First-principles data

Formula	Case	Functional	Remark	Minimum H-Mo distance between adsorbate H and surface Mo [Å]
trisilylamine adsorbed on Mo(110), with half a layer of O in threefold hollows (2×1)	coverage 0.89 per nm², intact	vdW-DF2	at best metastable, as a reacted form is lower in r2SCAN+rVV10	2.14